Within LDA, SrCd2Cl6 (strontium cadmium chloride) [C2/m] is found to have a formation enthalpy of -1.79 eV atom⁻¹.